r2SCAN+rVV10 gives InSiTe (R-3m, rhombohedral) a dE_g/dP of 21.1 meV/GPa, a computed dE_g/d ln V of -0.61 eV, a computed slope of the minimum direct gap vs. ln(V/V_0) of -0.61 eV and a bulk modulus B of 29.0 GPa.

r2SCAN+U gives warwickite-type CoFeO(BO3) a dE_g/dP of -11.2 meV/GPa, a computed dE_g/d ln V of 1.84 eV, a computed slope of the minimum direct gap vs. ln(V/V_0) of 3.10 eV, a relative change in magnetic moment per unit volumetric strain, (dM/M)/(dV/V) of 0.09 and a bulk modulus B of 165 GPa.